Computed values

polar orthorhombic (Pca2_1) ZrO$_{2}$, Al on 3.12% of cation sites, Ga on 3.12% of cation sites, compensating O vacancies on 1.56% of O sites, fully relaxed Zr$_{30}$AlGaO$_{63}$ supercell, one special quasi-random structure
functional: r2SCAN+rVV10
cell volume normalized per cation site: 33.67 Å³
mean anion polar displacement (fluorite reference): 0.234 angstrom

ZrSiO4 in I41/amd, Gd on Zr's site, with the pure elements as reservoirs
functional: DFT-HSE06
remark: a lower state may be missing; a hybrid suits this metal reservoir poorly; the guest's 4f shell is frozen; not checked against measurements
defect formation energy at mid-gap: 0.82 eV
stable charge state q at midgap E$_{F}$: -1 e
formation energy at the VBM for charge state +1: 3.29 eV
formation energy at the VBM for charge state -1: 4.05 eV

aqueous-phase scission of the titanium–oxygen bond in TiF$_{3}$-OTi(OH)$_{3}$ (a molecular model for TiO$_{2}$) by HF, with 3 extra explicit water molecules and 1 M etchant, route where the new group first attaches to the metal
functional: PBE0-D3(BJ)/SMD//B3LYP-D4
remark: this method missed its lab check; no saddle was found, so a constrained structure stands in for it; includes the metal's uptake of water; the metal may hold too few waters; forms with a further bridge, which can be much lower, were left out
ΔG‡(TS2) with respect to the separated reactants for Ti–O bond scission at 25 °C: 7.6 kJ/mol

gaseous Cu(NEtMe), name: (ethylmethylamido)copper
functional: ωB97M-V without VV10//ωB97X-D3(BJ)
remark: not checked against measurements
orientationally averaged static electronic polarizability: 11.9 Å³

the reaction CHC* → CH* + C* on Mo(110)
functional: rev-vdW-DF2
remark: not checked against measurements
ΔE$_{r}$ (each adsorbed species calculated separately): 0.00 eV

surface product of WF$_{6}$ + N-H* → N-WF$_{5}$* + HF on a-Si$_{3}$N$_{4}$ with 4.3 NH$_{2}$ and 4.3 NH sites per square nanometer, reaction WF5* + H2 → WHF4* + HF, lateral cell area: 1.16 nm²
functional: optB88-vdW//r2SCAN+rVV10
remark: not checked against measurements; its edge-sharing tetrahedra may be unusually reactive; one patch of a glass that a learned potential made; the precursor's own reaction is doubtful; the products lie above the transition state; the slab has a lower form
activation barrier from the adsorbed state: 0.96 eV
apparent activation energy relative to the separated reactants: 0.85 eV

initially clean (100) surface of MgO after 5.7 O per nm² have each been replaced by 2 F, lateral cell area of 1.41 nm²
functional: rev-vdW-DF2//r2SCAN+rVV10
remark: a rebuilt layer, which a real surface needn't reach
vacuum-level shift ΔE$_{vac}$ from the unmodified surface, with the slab-interior potential as reference: -0.25 eV

Rh(acac)3 adsorbed on Rh(111) precovered with 5.7 CO per nm², 1.57 nm² cell, acac: acetylacetonate
functional: r2SCAN+rVV10//rev-vdW-DF2
remark: the same calculation in rev-vdW-DF2 missed its lab check on clean surfaces; the slab's lower magnetic state isn't used
adsorption energy E$_{ads}$ (negative = bound): -3.46 eV
ΔΔE_ads vs. clean surface (positive = weaker binding): -0.19 eV

reaction Ti(Cp)* → Ti* + (Cp)* on Si-terminated C54-TiSi2(111)
functional: optB88-vdW//rev-vdW-DF2
remark: this method puts whole depositions too far uphill; the surface itself rearranges
ΔE$_{r}$ (each adsorbed species calculated separately): 1.85 eV

4H-SiC in P63mc, C on Si's site next to interstitial H, 4H polytype, charge -1, Cs symmetry
functional: PBEsol at r2SCAN's lattice
bond length r(C–H) in the defect centre: 1.139 angstrom

bare Ru(0001), reaction Hf(NMe2)4 → Hf(NMe2)3* + NMe2* (Hf(NMe2)4 = tetrakis(dimethylamido)hafnium) at a full inhibitor layer of methoxytrimethylsilane (bound by SiMe3(OMe) → SiC4H11O* + ½ H2; 2.5 per nm²), less one molecule per cell,, 1.57 nm² cell, gas at 10 Pa
functional: transition-state theory on r2SCAN+rVV10
remark: not checked against measurements; from a constrained structure, not a true saddle; with estimated vibrations
log10 of the pre-exponential factor for the reaction from the adsorbed state in s⁻¹ at 250 °C: 13.1
log10 of the rate constant from the adsorbed state in s⁻¹ at 250 °C: 9.4

the gas-phase ion-pair formation e⁻ + LaCl3(NH3) → LaCl2(NH3)⁺ + Cl⁻ + e⁻
functional: CCSD(T)//ωB97X-D3(BJ)
remark: not checked against measurements
0 K thermochemical threshold energy: 7.21 eV

H interstitial in 3:1:2 (In:Ga:Zn) amorphous In-Ga-Zn oxide, sample #1, 168 atoms
functional: DFT-HSE06
remark: a learned potential made the glass; not checked against measurements; the RPA puts such levels lower in energy
(+1/-1) transition level below the conduction band minimum (most stable site for each charge state, hydride only for charge -1): -1.13 eV
+1/-1 transition level depth below the conduction band edge, from the global-minimum site of each charge state: -1.01 eV

a-In–Ga–Zn–O with cation ratio In:Ga:Zn = 2:1:1, O atom (bonded to 3 In at 2.04 to 2.11 Å), defect-free, melt-quenched sample 6
functional: r2SCAN with semicore states
remark: such values missed their lab check; a learned potential made the glass
C_Q(¹⁷O): 5.04 MHz

hydroxylated α-Al$_{2}$O$_{3}$(0001) (15.3 bridging OH/nm²), ordered monolayer of the aminosilane C15H35NSi (O-H* + R-SiMe2(NMe2) → O-SiMe2R* + HNMe2, R = undecyl), molecules packed at 2.04 per nm², 2 to a cell
functional: optB88-vdW on rev-vdW-DF2 geometries
remark: this kind of calculation missed its lab check; such changes were mostly too negative
surface-dipole contribution to the work function change on coating (vacuum-level step, no band bending): 0.28 eV

InGaZnO$_{4}$ (amorphous), O atom (neighbours Ga at 1.84 Å (which has 3 O), Zn at 1.97 Å (4 O), In at 2.15 Å (4 O); 2.6 Å from the defect) at an O vacancy holding one H (charge 0; as H on metal; the missing O was bonded to 1 Ga and 2 Zn; nearest metals Ga at 1.7 Å, Zn at 2.1 Å, In at 2.6 Å, Zn at 3.0 Å and Zn at 3.4 Å)
functional: DFT-r2SCAN
remark: a learned potential made the glass; this form is never the stable one in HSE06
s-orbital spin population in the atom's PAW sphere: 0.009 electrons
spin-up minus spin-down p occupancy of the atom's PAW sphere: 0.087 electrons

HfCp(NMe2)3 adsorbed on amorphous SiO2 with 4.1 OH per nm², coverage 0.69 per nm², reacted: HfC11H24N3 (with H from the surface, on O)
functional: rev-vdW-DF2//r2SCAN+rVV10
remark: the same calculation in r2SCAN+rVV10 missed its lab check; one small patch, and a learned potential made the glass; the surface is metastable, as it has a lower form; other products may be lower
reaction energy for chemisorption from the gas, with reaction at the surface (negative = exothermic): -2.38 eV

amorphous In-Ga-Zn oxide (In:Ga:Zn = 1:3:2), O vacancy (charge +1; the missing O was bonded to 2 Ga and 1 Zn; nearest metals Ga at 1.9 Å, Ga at 1.9 Å, Zn at 2.8 Å, Ga at 3.2 Å and Ga at 3.3 Å)
functional: DFT-r2SCAN
remark: not checked against measurements; a learned potential made the glass; this form is never the stable one in HSE06
rms EPR linewidth ΔB$_{rms}$ (whole pattern, In, Ga and H hyperfine structure): 47.4 mT
standard deviation of the full EPR spectrum due to In, Ga and H hyperfine splittings excluding the largest-contributing nucleus: 24.1 mT
spin participation ratio (as a fraction of a cell of about 170 atoms): 0.046

CaSi$_{2}$ in R$\bar{3}$m, #166, Si-rich by 0.2 at.%
functional: r2SCAN + transition-state theory with r2SCAN vibrations
remark: this method missed its lab check on diffusion in compounds; a lower path may exist
activation energy for net-transport (non-tracer) diffusion of Si along the c axis at 300 °C: 4.71 eV
lg D of Si parallel to c at 100 °C, mass-transport diffusivity rather than tracer diffusivity, D in cm² s⁻¹: -62.6
lg D of Si parallel to c at 300 °C, mass-transport diffusivity rather than tracer diffusivity, D in cm² s⁻¹: -40.3
lg D of Si parallel to c at 400 °C, mass-transport diffusivity rather than tracer diffusivity, D in cm² s⁻¹: -34.2
c-axis diffusion prefactor D$_{0}$ for net mass transport of Si (non-tracer): 10 cm²/s
c-axis diffusion activation volume of Si for net transport, not tracer diffusion: 2.26 atomic volumes

an O vacancy near the interface of amorphous HfO2 on amorphous In3GaZn2O8, 1.2 Å into the amorphous HfO2 from interface 2, total charge +1, reaction: H in the O vacancy → the vacancy + H on a nearby anion
functional: DFT-HSE06
remark: one path at one site in one model; the products have a lower arrangement; not checked against measurements
E$_{TS}$ − E$_{FS}$: 0.44 eV
E$_{FS}$ − E$_{IS}$: 1.34 eV

SiH$_{3}$OCH(CH$_{2}$N(CH$_{3}$)$_{2}$)(CH$_{3}$) on Si-terminated NiSi$_{2}$(111)
functional: optB88-vdW//rev-vdW-DF2
remark: the same calculation in rev-vdW-DF2 missed its lab check on binding energies; some starts fell apart, so it may be short-lived
ΔG$_{ads}$ (harmonic approximation, 200 °C, 10 Pa): 0.40 eV
ΔG$_{ads}$ (harmonic approximation, 300 °C, 10 Pa): 0.68 eV
ΔG$_{ads}$ (harmonic approximation, 400 °C, 10 Pa): 0.96 eV

gas-phase reaction TeMe(NEt2) → TeMe + NEt2
functional: a collision-limit estimate on ωB97M-V//PBE0-D3(BJ)
remark: not checked against measurements; spin-orbit coupling is treated only roughly
upper-limit estimate of log10(k$_{∞}$ / s⁻¹) at T = 200 °C: 1.3
upper-limit estimate of log10(k$_{∞}$ / s⁻¹) at T = 300 °C: 4.4
upper-limit estimate of log10(k$_{∞}$ / s⁻¹) at T = 400 °C: 6.5

an isolated pair of neutral Cr and In atoms, lowest electronic state found, relative to the separate atoms
functional: scalar-relativistic MP2
remark: not checked against measurements; less sure, as one determinant describes the pair poorly
V(r = 1.2 Å): 68.03 eV
V(r = 1.3 Å): 45.67 eV

atomic O adsorbed on the clean InP(110) surface, coverage of 0.68 nm⁻²
functional: RPBE-D3//r2SCAN+rVV10
remark: the same calculation in r2SCAN+rVV10 missed its lab check
adsorption energy (negative if bound): -4.58 eV
adsorption energy referenced to half a gas-phase O$_{2}$ molecule: -1.68 eV